| Crystal | Symmetry | Method | ML-potential energy of formation for structures optimised with the same potential [eV/atom] | MLIP energy above competing phases (MLIP-relaxed structures) [meV/atom] |
|---|---|---|---|---|
| Ba12Sr5CuU6O36 | P-1 | the learned potential PET-OMATPES, at its own relaxed structure and not DFT's | -3.274 | 21 |